Computed values

| crystal | system | method | remark | result |
|---|---|---|---|---|
| amorphous Ga-Zn oxide (Ga:Zn = 1:5) | Zn atom (bonded to 4 O at 1.91 to 2.14 Å), defect-free, quenched sample 3 | LAK on r²SCAN geometries | such values missed their lab check; a learned potential made the glass | quadrupole coupling C_Q of ⁶⁷Zn 45.3 MHz |
| amorphous oxide with a metal composition of In:Ga:Zn = 1:3:6 | Zn atom (bonded to 4 O; to 5 O without the defect; 3.57 Å from the defect) at interstitial H (charge -1; as a hydroxyl; nearest metals Zn at 2.2 Å, Zn at 2.4 Å, Ga at 2.4 Å, Zn at 2.7 Å and Zn at 2.8 Å) | LAK on r²SCAN geometries | such values missed their lab check; a learned potential made the glass; metals trap two of the electrons, and in HSE06 such forms are almost never as stable as charge +1; includes a lasting rearrangement of the glass | quadrupole coupling C_Q of ⁶⁷Zn 38.6 MHz |
| amorphous indium zinc oxide with an atomic In:Zn ratio of 1:3 | Zn atom (with a share of the trapped electrons; neighbours O at 1.88, 1.97 and 2.13 Å; nearest metal In at 2.50 Å; 1.91 Å from the defect) at an O vacancy with one H 3.4 Å away (charge -1; as H on metal; the missing O was bonded to 4 Zn; the metals nearest to the vacant site are In at 1.8 Å, Zn at 1.9 Å, Zn at 1.9 Å, Zn at 2.7 Å and Zn at 3.1 Å) | LAK on r²SCAN geometries | such values missed their lab check; a learned potential made the glass; it may ionize in a larger cell; metals trap two of the electrons, and in HSE06 such forms are almost never as stable as charge +1 | quadrupole coupling C_Q of ⁶⁷Zn 25.8 MHz; field-gradient asymmetry η 0.79 |
| amorphous gallium zinc oxide with an atomic Ga:Zn ratio of 1:1 | Zn atom (bonded to 4 O; 3.24 Å from the defect) at an O vacancy holding one H (charge -1; as H on metal; the missing O was bonded to 2 Ga and 2 Zn; nearest metals Ga at 1.1 Å, Ga at 1.7 Å, Zn at 2.3 Å, Zn at 2.4 Å and Zn at 3.5 Å) | DFT-r2SCAN | such values missed their lab check; a learned potential made the glass; metals trap two of the electrons | quadrupole coupling C_Q of ⁶⁷Zn 36.9 MHz; field-gradient asymmetry η 0.71 |
| amorphous In-Ga-Zn oxide (In:Ga:Zn = 5:1:6) | Zn atom (bonded to 5 O; 3.99 Å from the defect) at an O vacancy holding one H (charge -1; as H on metal; the missing O was bonded to 4 Zn; nearest metals Zn at 1.8 Å, Zn at 1.9 Å, Zn at 2.1 Å, Zn at 2.1 Å and Ga at 3.5 Å) | DFT-r2SCAN | such values missed their lab check; a learned potential made the glass; it may ionize in a larger cell; metals trap two of the electrons, and in HSE06 such forms are almost never as stable as charge +1 | quadrupole coupling C_Q of ⁶⁷Zn 20.1 MHz; field-gradient asymmetry η 0.67 |
| amorphous In-Zn oxide (In:Zn = 1:5) | Zn atom (bonded to 4 O; 2.63 Å from the defect) at an O vacancy with one H 3.5 Å away (charge -1; as H on metal; the missing O was bonded to 1 In and 3 Zn; the metals nearest to the vacant site are In at 1.6 Å, Zn at 1.9 Å, Zn at 2.6 Å, Zn at 2.6 Å and Zn at 3.0 Å) | HSE06 on r²SCAN geometries | such values missed their lab check; a learned potential made the glass; metals trap two of the electrons, and in HSE06 such forms are almost never as stable as charge +1; includes a lasting rearrangement of the glass | quadrupole coupling C_Q of ⁶⁷Zn 23.7 MHz |